HSE06 ΔSCF on r2SCAN+rVV10 geometries run on amorphous SiO2 with 4.1 OH per nm², C atom (in a molecule with no bond to the surface; bonded to H, 2 C and Hf; one of 8 alike) of intact adsorbed Hf(MeCp)2Me(OMe), coverage 0.69 per nm² (remark: not checked against measurements; one small patch, and a learned potential made the glass; the surface is metastable, as it has a lower form) finished: core-level C 1s binding-energy shift (relative to C bonded to H, 2 C and Hf in gaseous Hf(MeCp)2Me(OMe), 1.41, 1.42 and 2.52 Å from its heavy neighbours) = 0.14 eV